First-principles data

formula  space group  case  functional  result
W₄CuAgGa₂  No. 6  (001) biaxial strain, ε = +3%  DFT (r2SCAN)  electronic DOS in a window of about ±0.2 eV centered on the Fermi energy 0.376 states/eV per atom; energy difference ΔE with respect to the unstrained lattice 24.43 meV atom⁻¹; average in-plane stress (tensile positive) 8.305 GPa
MnCu₅As  No. 123  P = 5 GPa  DFT (PBEsol)  electronic DOS in a window of about ±0.2 eV centered on the Fermi energy 0.553 states/eV per atom; spin polarization P close to the Fermi level -28.59 %; largest atomic spin magnetic moment 3.516 μ_B